Formula & System & Method & Remark & Result \\
\hline
amorphous In-Ga-Zn oxide (In:Ga:Zn = 4:1:1) & O atom (bonded to 2 In, 1 Ga and 1 Zn; 3.52 Å from the defect) at an O vacancy holding one H (charge -1; as H on metal; the missing O was bonded to 3 In and 1 Zn; nearest metals Ga at 1.7 Å, In at 1.7 Å, In at 2.5 Å, In at 2.9 Å and Zn at 3.2 Å) & DFT (r2SCAN) & such values missed their lab check; a learned potential made the glass; metals trap two of the electrons, and in HSE06 such forms are almost never as stable as charge +1 & NQCC C_Q for ¹⁷O -2.25 MHz; η (EFG) 0.11 \\
amorphous In-Ga-Zn oxide (In:Ga:Zn = 3:1:2) & O atom (bonded to 3 In and 1 Zn at 2.00 to 2.38 Å), defect-free, quenched sample 3 & HSE06 on r2SCAN geometries & such values missed their lab check; a learned potential made the glass & NQCC C_Q for ¹⁷O -2.90 MHz \\
amorphous oxide with a metal composition of In:Ga:Zn = 3:1:1 & O atom (bonded to 3 In and 1 Ga; 3.09 Å from the defect) at an O vacancy holding one H (charge +1; as H on metal; the missing O was bonded to 3 In; nearest metals In at 2.1 Å, In at 2.1 Å, In at 2.1 Å, Ga at 3.5 Å and In at 3.8 Å) & DFT (r2SCAN) & such values missed their lab check; a learned potential made the glass & NQCC C_Q for ¹⁷O -1.94 MHz; η (EFG) 0.85 \\
amorphous oxide with a metal composition of In:Ga:Zn = 4:2:3 & O atom (bonded to 2 In and 1 Ga; 3.29 Å from the defect) at an O vacancy (charge 0; the missing O was bonded to 3 In; nearest metals In at 1.5 Å, In at 2.1 Å, In at 2.5 Å, Zn at 2.8 Å and Zn at 3.3 Å) & HSE06 on r2SCAN geometries & such values missed their lab check; a learned potential made the glass & NQCC C_Q for ¹⁷O 4.42 MHz \\
low-density a-InGaZnO$_4$ model with ρ = 4.75 g·cm⁻³ & O atom (bonded to 1 In and 2 Ga; 2.97 Å from the defect) at an O vacancy (charge 0; the missing O was bonded to 1 In and 1 Ga; nearest metals In at 1.6 Å, Ga at 1.6 Å, In at 3.2 Å, Zn at 3.6 Å and Ga at 3.8 Å) & HSE06 on r2SCAN geometries & such values missed their lab check; a learned potential made the glass & NQCC C_Q for ¹⁷O 6.51 MHz \\
amorphous In-Zn oxide (In:Zn = 1:3) & O atom (bonded to 1 In and 3 Zn at 1.92 to 2.16 Å), defect-free, quenched sample 2 & HSE06 on r2SCAN geometries & such values missed their lab check; a learned potential made the glass & NQCC C_Q for ¹⁷O -1.10 MHz \\
amorphous oxide with a metal composition of In:Ga:Zn = 1:3:2 & O atom (bonded to 2 Ga and 1 Zn; 2.63 Å from the defect) at an O vacancy holding one H (charge -1; as H on metal; the missing O was bonded to 1 In, 1 Ga and 2 Zn; nearest metals Ga at 1.5 Å, Zn at 1.9 Å, Zn at 2.6 Å, In at 2.7 Å and Ga at 3.6 Å) & HSE06 on r2SCAN geometries & such values missed their lab check; a learned potential made the glass; it may ionize in a larger cell; metals trap two of the electrons, and in HSE06 such forms are almost never as stable as charge +1 & NQCC C_Q for ¹⁷O 5.13 MHz \\
amorphous indium gallium oxide with an atomic In:Ga ratio of 1:1 & O atom (bonded to 1 In and 2 Ga; 3.08 Å from the defect) at an O vacancy (charge 0; the missing O was bonded to 2 In and 1 Ga; nearest metals In at 1.6 Å, In at 1.8 Å, Ga at 2.2 Å, Ga at 3.6 Å and Ga at 3.7 Å) & LAK on r2SCAN geometries & such values missed their lab check; a learned potential made the glass & NQCC C_Q for ¹⁷O 5.97 MHz \\
amorphous oxide with a metal composition of In:Ga:Zn = 2:1:1 & O atom (bonded to 2 In and 1 Ga; 2.55 Å from the defect) at interstitial H (charge -1; as H on metal; nearest metals Zn at 1.7 Å, In at 2.0 Å, Ga at 2.7 Å, In at 3.2 Å and In at 3.3 Å) & LAK on r2SCAN geometries & such values missed their lab check; a learned potential made the glass; usually not the lowest form at this charge & NQCC C_Q for ¹⁷O 5.16 MHz \\
amorphous oxide with a metal composition of In:Ga:Zn = 5:1:3 & O atom (bonded to 3 In and 1 Zn; 3.29 Å from the defect) at an O vacancy (charge +2; the missing O was bonded to 3 In and 1 Zn; nearest metals In at 2.3 Å, In at 2.7 Å, Zn at 2.7 Å, In at 2.8 Å and In at 3.4 Å) & HSE06 on r2SCAN geometries & such values missed their lab check; a learned potential made the glass; includes a lasting rearrangement of the glass & NQCC C_Q for ¹⁷O -1.80 MHz \\
amorphous oxide with a metal composition of In:Ga:Zn = 1:2:1 & O atom (bonded to 2 Ga and 2 Zn at 1.88 to 2.03 Å), defect-free, melt-quenched sample 1 & r2SCAN with semicore states & such values missed their lab check; a learned potential made the glass; the sign means little, as η is near 1 & NQCC C_Q for ¹⁷O -1.99 MHz \\
amorphous oxide with a metal composition of In:Ga:Zn = 1:3:6 & O atom (bonded to 3 Zn; to 1 In and 2 Zn without the defect; 2.94 Å from the defect) at an O vacancy holding one H (charge -1; as H on metal; the missing O was bonded to 1 In, 1 Ga and 2 Zn; nearest metals Ga at 1.9 Å, Zn at 2.0 Å, Zn at 2.3 Å, In at 2.9 Å and Zn at 3.5 Å) & HSE06 on r2SCAN geometries & such values missed their lab check; a learned potential made the glass; it may ionize in a larger cell; metals trap two of the electrons, and in HSE06 such forms are almost never as stable as charge +1 & NQCC C_Q for ¹⁷O 5.34 MHz \\